DFT results

Within DFT (LDA), Au₆Bi₃Te₂Se (space group Cm, monoclinic) (remark: doubtful: it includes the strain energy of another functional's geometry) is found to have a heat of formation of -0.06 eV atom⁻¹. Sn₂Ge₃S₂Te₃ (space group Cm, monoclinic) was studied in hybrid DFT (HSE06) (remark: without LO-TO splitting), where its maximum zone-center phonon frequency (no LO-TO splitting) equals 255 1/cm. CrAu5 (space group P2/m) was studied in DFT (r2SCAN) (remark: not the ground state), where its density of states within about 0.2 eV of the Fermi energy equals 0.323 states/eV per atom, its spin polarization around the Fermi energy equals 2.07 % and its maximum site-projected spin moment equals 3.992 μB. BaCu2BP (space group I4mm) was studied in DFT (r2SCAN), where its ρ_calc equals 5.730 g/cm^3, its avg. NN distance rNN equals 2.374 Å, its length of lattice vector a equals 3.898 Å, its unit-cell parameter c equals 11.68 Å and its avg. NN distance at the Cu site (4 neighbors) equals 2.209 Å. Al₂B₄N₅As (space group R3, rhombohedral) was studied in PET-OMAD-S (machine-learned potential), where its incompressibility equals 201 GPa. Sn₄Si₃Ge₃ (space group Cm, monoclinic) was studied in SevenNet-0 (machine-learned potential), where its incompressibility equals 54 GPa. tin carbide (SnC) (space group Cm, monoclinic) was studied in DFT (r2SCAN), where its volume per atom equals 16.4 Å^3/atom. Within optB88-vdW, Cs₂HgIBr₃ (space group Immm, orthorhombic) is found to have a volume per atom of 42.7 Å^3/atom. TlAsF6 (space group R-3) (-1.5% biaxial strain in the (11-20) plane) was studied in DFT (r2SCAN), where its wavenumber of the lowest-lying optical phonon at the Brillouin zone centre (negative if imaginary) equals 45.64 1/cm, its average ε∞ equals 2.399 and its long-wavelength index of refraction (isotropic average) equals 1.549. Sc₃FeRh₂ (space group P4/mmm, tetragonal) was studied in PET-OMat-S (machine-learned potential), where its heat of formation equals -0.68 eV atom⁻¹. Within DFT (r2SCAN), TiAl₂ (space group P6₃/mmc, hexagonal) (remark: doubtful) is found to have an intrinsic resistivity at 300 K of 28.9 uOhm cm. Within TM, AgBSe₂ (space group C2/m, monoclinic) (remark: doubtful: it includes the strain energy of another functional's geometry) is found to have a heat of formation of -0.04 eV atom⁻¹. Within optB86b-vdW, Ta4Mo (space group R-3m) is found to have a density of states within about 0.2 eV of the Fermi energy of 1.063 states/eV per atom. CuAlTe2 (space group I-42d) (-3% biaxial strain in the (100) plane) was studied in r2SCAN0, where its volume per atom equals 26.5 Å^3/atom. Si₅C₃Ge₂ (space group I4̄m2, tetragonal) (biaxial ε∥ = +0.8%, (001) plane) was studied in HISS, where its calculated energy gap equals 0.00 eV. Ba₃Sr₄O₇ (space group Immm, orthorhombic) (uniaxial [001] strain of -3.6%, laterally clamped) was studied in DFT (r2SCAN) (remark: without LO-TO splitting), where its maximum zone-center phonon frequency (no LO-TO splitting) equals 461 1/cm. Within DFT-PBEsol, TiRu₅Si₄ (space group P4/mmm, tetragonal) is found to have a wavenumber of the lowest-lying optical phonon at the Brillouin zone centre (negative if imaginary) of 64.06 1/cm. Within DFT (r2SCAN), Pt₂CuZn (space group I4/mmm, tetragonal) is found to have a (ρλ)_ab of 9.159 10⁻¹⁶ Ω m² and a (ρλ)_c of 8.812 10⁻¹⁶ Ω m². Within r2SCAN+SOC, TaNbCu3Al3 (space group P4mm) is found to have a density of states within about 0.2 eV of the Fermi energy of 0.488 states/eV per atom. Cd₂Si₂P₃As (space group C2, monoclinic) was studied in DFT (r2SCAN), where its volume per atom equals 21.9 Å^3/atom. Within hybrid DFT (HSE06), Sc₆YBiO₁₂ (space group R3̄, rhombohedral) is found to have a volume per atom of 12.9 Å^3/atom. ZnTlAlSe₃Te (space group P1, triclinic) was studied in DFT (r2SCAN) (remark: doubtful), where its average ε∞ equals 8.928 and its long-wavelength index of refraction (isotropic average) equals 2.988. RbKAu₂C₄ (space group P4̄m2, tetragonal) was studied in TASK, where its conduction-band effective mass equals 0.32 m_0. Sn₃Ge₂Si₃ (space group P3m1, trigonal) was studied in PET-OMat-S (machine-learned potential) (remark: without LO-TO splitting), where its maximum zone-center phonon frequency (no LO-TO splitting) equals 354 1/cm. Mn₄FeNi₃ (space group Fmm2, orthorhombic) was studied in MACE-MPA-0 (machine-learned potential), where its G_VRH equals 78.46 GPa, its E_VRH equals 194.2 GPa, its maximum zone-centre vibrational frequency of the computational cell equals 249.4 1/cm, its ΔH_mix relative to MnFe (Pmmn) and MnNi (Pmmn) equals 4.604 meV atom⁻¹, its Poisson's ratio from the Hill-averaged bulk and shear moduli equals 0.238 and its longitudinal acoustic velocity (polycrystalline average) equals 5.187 km s⁻¹. Within hybrid DFT (HSE06), Ge₂BiSbSe₅ (space group R3m, rhombohedral) is found to have a calculated min. direct gap of 0.335 eV. Within DFT (r2SCAN), Ca₂VO₄ (space group Fd3̄m, cubic) is found to have a maximum site-projected spin moment of 0.838 μB. NbVW₂ (space group Fm3̄m, cubic) was studied in DFT (r2SCAN), where its density of states within about 0.2 eV of the Fermi energy equals 0.764 states/eV per atom, its Fermi velocity averaged over the Fermi surface equals 5.994 10⁵ m/s, its G_VRH equals 62.36 GPa, its E_VRH equals 172.7 GPa, its C11 equals 381.4 GPa and its C12 equals 182.7 GPa. Within SOGGA11, W₂RuAg (space group Cmmm, orthorhombic) is found to have a density of states within about 0.2 eV of the Fermi energy of 0.663 states/eV per atom. Within rVV10, Bi₂Se₅ (space group C2/m, monoclinic) is found to have a ρ_calc of 6.450 g/cm^3, an avg. NN distance rNN of 2.744 Å, a length of lattice vector a of 13.53 Å, a cell length b of 4.005 Å, a unit-cell parameter c of 8.948 Å and an angle β between the conventional lattice vectors a and c of 120.3 degrees. Sc4Se3STe2 (space group C2) (+2% biaxial strain in the (010) plane, other dimensions held) was studied in PET-MAD-S 1.6+D3(BJ) (machine-learned potential), where its strain-induced change in total energy equals 8.998 meV atom⁻¹ and its average in-plane stress (tensile positive) equals 2.665 GPa. Within DFT (r2SCAN), Zn3NCl2I (space group Pm) (remark: doubtful) is found to have a hole eff. mass (directional harmonic avg.) of 0.510 m_0.